Crystal; Space group; Method; Remark; Calculated E_g [eV]
AgCd₂GaTe₄; I4̄2m; r2SCAN+rVV10; -; 0.96
Pb₃O₂(CO₃); Pnma; DFT-HSE06; -; 3.52
Bi₂InSe₄I; R3m; DFT-HSE06; -; 1.37
LiMg₂Ru; Fm3̄m; DFT-r2SCAN; -; 0.00
Tb₂TcIn; Fm3̄m; r2SCAN+rVV10; 4f levels left out; 0.00
Li₆HgBi; P4/mmm; r2SCAN+rVV10; -; 0.00
LuAgCdSe3; Imm2; DFT-PBEsol; -; 0.31
ordered K₀.₅Na₀.₅AsTe₂; P1; GW (G0W0@r2SCAN); -; 1.59
TlIn(BO₃)₂; R3̄; DD-RSH-CAM with spin-orbit coupling; -; 4.65
Mo₃O₉·H₂O; Cm; DFT-HSE06; -; 3.63
ordered Rb₀.₅K₀.₅TaO₃; R3m; DD-r2SCANH with spin-orbit coupling; -; 4.30
alpha-TiNI; Pmmn; DFT-HSE06; -; 0.55
Na₂Ba₂Po₂O; I4/mmm; G0W0 with spin-orbit coupling; -; 2.38
Li₂PbSn₂; Cmmm; DFT-r2SCAN; -; 0.00
KLiO; P6₃/mmc; DFT-HSE06; -; 4.18
LuAlO3; R3c; G0W0 with spin-orbit coupling; -; 7.89
CaMgZr₂N₄; P2/m; DFT-HSE06; -; 1.64
WMo₂Se₂S₄; P3m1; DFT-HSE06; -; 0.97
Pd₂SBr₂; I4₁/amd; r2SCAN+rVV10; -; 1.03
Li₅AsS₄Cl₂; Amm2; DD-r2SCANH with spin-orbit coupling; -; 4.11
Zn(HCO₂)(OH); Cc; DFT-HSE06; -; 6.50
Sc3Al2C2PO2; R-3m; DFT-r2SCAN; -; 0.00
SrTiSiO₅; C2/c; DFT-r2SCAN; -; 3.33
CaGe₂As₂; R3̄m; DFT-r2SCAN; -; 0.00